Calculations on the isolated neutral Be–Na diatomic system (lowest-energy state found, zero impact parameter, as a function of c.m. collision energy) with scalar-relativistic ωB97M-V (remark: not checked against measurements) yield a distance of closest approach (at 1000 eV) of 0.2093 Å and a distance of closest approach (at 3000 eV) of 0.1113 Å.

With rev-vdW-DF2//r²SCAN+rVV10, we obtain for the reaction C3H9OSi* + H2O → C3H10OSi + OH* at a full inhibitor layer of (diethylamino)trimethylsilane (bound by SiMe3(NEt2) + H* → SiC3H9* + C4H11N; 2.5 per nm²) on amorphous HfO2 surface with an OH density of 6.7 nm⁻² (supercell area of 1.19 nm²) (remark: r2SCAN+rVV10 missed its lab check on layers' densities and losses; one patch of a glass that a learned potential made) an activation barrier (from the adsorbed state) of 0.90 eV, a transition-state energy (relative to the separated reactants) of 0.12 eV, a reaction energy (from the separated reactants to the adsorbed products) of 0.07 eV, a reaction energy (from the separated reactants to the separated products) of 0.38 eV and a desorption energy of the gaseous product of 0.30 eV.

Calculations on an O atom (bonded to 2 In and 1 Zn; 3.17 Å from the defect) at interstitial H (charge -1; as a hydroxyl; nearest metals Zn at 2.7 Å, In at 2.8 Å, In at 2.8 Å, In at 2.8 Å and Zn at 2.9 Å) in amorphous phase of In-Ga-Zn-O with 5:1:3 cation stoichiometry with r2SCAN (remark: such values missed their lab check; a learned potential made the glass; it may ionize in a larger cell; metals trap two of the electrons, and in HSE06 such forms are almost never as stable as charge +1; includes a lasting rearrangement of the glass) yield a quadrupole coupling C_Q of ¹⁷O of 4.31 MHz and a field-gradient asymmetry η of 0.26.

With rev-vdW-DF2, we obtain for Al(CH3CH(CH2)CH3)2* + RhF6* → Al(CH3CH(CH2)CH3)2F* + RhF5* on the Al/Rh-terminated RhAl(110) surface (remark: this method puts whole depositions too far uphill) a reaction energy (each species adsorbed separately) of -3.92 eV.

With transition-state theory on HSE06-D3(BJ)//r²SCAN+rVV10, we obtain for the reaction O-GaEt2* → O-GaHEt* + CH2=CH2 (β-hydride elimination; following O-H* + GaEt3 → O-GaEt2* + C2H6; the grafted Ga is bonded to one O and one OH of the surface) on OH-terminated α-cristobalite SiO2(101), 4.9 single SiOH/nm² (surface supercell of 1.63 nm²) (remark: not checked against measurements) a log10 of the rate constant of crossing the barrier in s⁻¹ (100 °C) of -13.3, a log10 of the rate constant of crossing the barrier in s⁻¹ (200 °C) of -7.7, a log10 of the rate constant of crossing the barrier in s⁻¹ (300 °C) of -4.0 and a log10 of the rate constant of crossing the barrier in s⁻¹ (400 °C) of -1.4.

Calculations on HfCl4 adsorbed on a full inhibitor layer of ethanol (bound by EtOH + OH* → C2H5O* + H2O; 4.1 per nm²), less one molecule per cell, on amorphous TiO2 surface with an OH density of 4.1 nm⁻² (supercell area of 1.46 nm²) with transition-state theory on HSE06-D3(BJ)//r²SCAN+rVV10 (remark: not checked against measurements; one patch of a glass that a learned potential made; with estimated vibrations) yield a Arrhenius activation energy of molecular desorption (250 °C) of 2.13 eV, a log10 of the rate constant of molecular desorption in s⁻¹ (150 °C) of -7.6, a log10 of the rate constant of molecular desorption in s⁻¹ (250 °C) of -2.7 and a log10 of the rate constant of molecular desorption in s⁻¹ (350 °C) of 0.6.

With r2SCAN, we obtain for Sc-substituted wurtzite AlN (41.7% cation-site substitution) ((0001) film, -1% epitaxial strain, one Al28Sc20N48 SQS supercell, single-domain state) (remark: not checked against measurements) an elastic constant C11 of 304 GPa, an elastic constant C12 of 152 GPa, an elastic constant C13 of 137 GPa, an elastic constant C33 of 204 GPa and an elastic constant C44 of 93 GPa.

With r2SCAN, we obtain for an O atom (bonded to 1 In, 1 Ga and 1 Zn; 3.61 Å from the defect) at an O vacancy holding one H (charge +1; as H on metal; the missing O was bonded to 3 In and 1 Zn; nearest metals Zn at 2.0 Å, In at 2.0 Å, In at 2.7 Å, In at 3.1 Å and Ga at 3.3 Å) in amorphous InGaZnO4 (cooled at 3 K/ps) (remark: not checked against measurements; a learned potential made the glass; without the cell's charged background, about 0.2 eV higher per unit of positive charge; with the core hole its sign may differ) an initial-state O 1s binding-energy shift (relative to its element's mean in the defect-free film) of -0.22 eV and an initial-state O 1s binding-energy shift (relative to the same atom without the defect) of -0.18 eV.

With PBEsol ΔSCF on r²SCAN+rVV10 geometries, we obtain for a C atom (bonded to O and Co, and to 3 Mo of the surface; one of 2 alike) of intact adsorbed CoCp(CO)2 on p(2×1)-O/Mo(110) (0.5 ML, threefold hollow) (areal coverage of 0.89 per square nanometer) (remark: not checked against measurements) a core-level C 1s binding-energy shift (relative to C bonded to O and Co in gaseous CoCp(CO)2, after adding the adsorbate-free surface's work function) of -2.64 eV.

Calculations on vacancy-assisted Au migration in tetragonal MoSi2 (molybdenum disilicide) (I4/mmm) (substitutional on the Si site, paired with V_Si) with RPBE on r²SCAN geometries (remark: not checked against measurements; may not be converged with the cell's size) yield a solute-vacancy binding energy (positive if they attract) of -0.14 eV.

With HSE06, we obtain for (O2)_i in a-GaZnO (Ga:Zn = 2:1) (at a site next to a void, relaxing in charge state 0 to triplet O2 with one O–Zn bond of 2.34 Å and the other O not bonded to any metal, Fermi level at the CBM, relative to O2 gas) (remark: a learned potential made the glass; not checked against measurements, and a related check on crystals missed; without dispersion; one site in one model) a formation energy (charge -1) of 0.02 eV and a formation energy (charge -2) of -0.65 eV.

Calculations on the reaction SiI* → I* + Si* on Si-terminated MnP-type RhSi(011) (axes b < a < c) with rev-vdW-DF2 (remark: not checked against measurements) yield a reaction energy (each species adsorbed separately) of -0.35 eV.